Computed values

ZnBe3O4 in No. 121 by r2SCAN → density 4.10 g/cc, energy above the lowest-energy combination of other phases 83 meV/atom, cohesive energy 5.59 eV atom⁻¹
PtGaAl in F-43m by r2SCAN → enthalpy of formation -0.81 eV atom⁻¹